{"formula": "indium impurity at the CSL Σ9 (114)[1-10] symmetric tilt boundary in fcc copper", "case": "1.08 nm² per solute atom", "xc": "PBEsol", "remark": "the same calculation in r2SCAN missed its lab check", "segregation energy at the preferred site with respect to the substitutional position in bulk Cu (negative = exothermic) [eV]": -0.63}